Calculated properties

Formula; Symmetry; Case; Method; Remark; Result
Fe3Co2; I4/mmm; -; PET-OMat-S (machine-learned potential); -; single-crystal elastic constant C44 119.8 GPa
Ru4SnSi3; R3; -; DFT (PBEsol); -; "single-crystal elastic constant C44 100.7 GPa; Hill-averaged Poisson ratio 0.300; v_L (polycrystal) 6.111 km/s; polycrystalline shear wave velocity 3.269 km/s; elastic-constant Debye temperature T_D 451.3 K"
tetragonal potassium lanthanum hafnium selenide (KLaHf2Se6); No. 123; -; SevenNet-l3i5 (machine-learned potential); -; single-crystal elastic constant C44 13.62 GPa
tetragonal Mg-Au-Ag compound Mg6AuAg; No. 123; -; PET-OMat-S (machine-learned potential); -; single-crystal elastic constant C44 35.76 GPa
NaAu2N; P4/mmm; -; SevenNet-l3i5 (machine-learned potential); -; "single-crystal elastic constant C44 4.58 GPa; Hill-averaged Poisson ratio 0.378"
tetragonal nickel indium arsenide (Ni6InAs); No. 123; -; MACE-MPA-0 (machine-learned potential); -; single-crystal elastic constant C44 88.64 GPa
hexagonal gadolinium silver silicide (GdAg3Si2); No. 191; -; MACE-MPA-0 (machine-learned potential); -; single-crystal elastic constant C44 34.25 GPa
Ca2Sb; I4/mmm; on the lattice of La2Sb; DFT (PBEsol); -; "single-crystal elastic constant C44 22.38 GPa; Hill-averaged Poisson ratio 0.167; v_L (polycrystal) 4.157 km/s; polycrystalline shear wave velocity 2.628 km/s; elastic-constant Debye temperature T_D 273.1 K"
tetragonal SnSiO4; No. 109; -; MACE-MPA-0+D3(BJ) (machine-learned potential); -; "single-crystal elastic constant C44 107.8 GPa; Hill-averaged Poisson ratio 0.320; v_L (polycrystal) 7.674 km/s; polycrystalline shear wave velocity 3.952 km/s; elastic-constant Debye temperature T_D 608.9 K"
hexagonal platinum nitride (Pt3N); No. 182; -; PET-OMat-S (machine-learned potential); -; "single-crystal elastic constant C44 40.34 GPa; Hill-averaged Poisson ratio 0.451; v_L (polycrystal) 3.719 km/s; polycrystalline shear wave velocity 1.115 km/s; elastic-constant Debye temperature T_D 157.1 K"
cubic Mg-Ga compound MgGa3; No. 221; lattice parameters set to LuGa3 values; DFT (r2SCAN); -; "single-crystal elastic constant C44 13.48 GPa; Hill-averaged Poisson ratio 0.382; v_L (polycrystal) 3.625 km/s; polycrystalline shear wave velocity 1.582 km/s; elastic-constant Debye temperature T_D 202.4 K"
NbMoPt6; P-6m2; -; SevenNet-0 (machine-learned potential); -; "single-crystal elastic constant C44 48.20 GPa; Hill-averaged Poisson ratio 0.404; v_L (polycrystal) 4.152 km/s; polycrystalline shear wave velocity 1.665 km/s; elastic-constant Debye temperature T_D 223.4 K"
cubic Ti-Ta-Cu compound TiTaCu2; No. 225; -; DFT (PBE); -; "single-crystal elastic constant C44 58.11 GPa; Drude plasma energy ħω_p averaged over directions 3.544 eV; direction-averaged resistivity scaling figure of merit (ρ_0λ) 11.11 10⁻¹⁶ Ω m²; Hill-averaged Poisson ratio 0.412"
hexagonal Co-Al compound CoAl3; No. 187; -; MEAM (force field); -; "single-crystal elastic constant C44 45.27 GPa; Hill-averaged Poisson ratio 0.350; v_L (polycrystal) 6.397 km/s; polycrystalline shear wave velocity 3.071 km/s; elastic-constant Debye temperature T_D 418.3 K"
cubic Mo-Ru-Al compound MoRu2Al; No. 225; -; r²SCAN+rVV10; -; "single-crystal elastic constant C44 124.3 GPa; Hill-averaged Poisson ratio 0.335; v_L (polycrystal) 6.451 km/s; polycrystalline shear wave velocity 3.216 km/s; elastic-constant Debye temperature T_D 445.7 K"
trigonal Bi6Te5Se; No. 156; -; PET-OMAD-S+D3(BJ) (machine-learned potential); -; single-crystal elastic constant C44 39.23 GPa
HfZr5N6; P-6m2; -; PET-OMat-S (machine-learned potential); -; "single-crystal elastic constant C44 114.7 GPa; Hill-averaged Poisson ratio 0.248; v_L (polycrystal) 7.152 km/s; polycrystalline shear wave velocity 4.139 km/s; elastic-constant Debye temperature T_D 596.0 K"
tetragonal CoLa2SiO6; No. 123; -; MACE-MPA-0 (machine-learned potential); -; "single-crystal elastic constant C44 55.91 GPa; Hill-averaged Poisson ratio 0.313; v_L (polycrystal) 6.170 km/s; polycrystalline shear wave velocity 3.216 km/s; elastic-constant Debye temperature T_D 475.6 K"
cubic Mg-Ni-Ga compound MgNi2Ga; No. 225; -; DFT (LDA); -; "single-crystal elastic constant C44 107.3 GPa; Hill-averaged Poisson ratio 0.349"
trigonal manganese platinum nickel antimonide (Mn3PtNi2Sb3); No. 156; -; SevenNet-0 (machine-learned potential); -; single-crystal elastic constant C44 22.26 GPa
hexagonal TaNb4C2N3; No. 187; -; MACE-MPA-0 (machine-learned potential); -; "single-crystal elastic constant C44 82.63 GPa; Hill-averaged Poisson ratio 0.339; v_L (polycrystal) 7.448 km/s; polycrystalline shear wave velocity 3.675 km/s; elastic-constant Debye temperature T_D 548.2 K"
hexagonal zirconium aluminum phosphide (Zr10Al3P3); No. 189; -; SevenNet-0 (machine-learned potential); -; "single-crystal elastic constant C44 27.85 GPa; Hill-averaged Poisson ratio 0.368; v_L (polycrystal) 4.952 km/s; polycrystalline shear wave velocity 2.265 km/s; elastic-constant Debye temperature T_D 281.1 K"
tetragonal YLiSi2O6; No. 123; at 4 gigapascals; PET-OMat-S (machine-learned potential); -; single-crystal elastic constant C44 172.5 GPa
tetragonal Ti-Ni-Cu-Al compound TiNiCuAl; No. 99; -; EAM (force field); doubtful: it relaxed to a cell whose proportions differ from the given one's by over 8%; "single-crystal elastic constant C44 60.10 GPa; Hill-averaged Poisson ratio 0.328"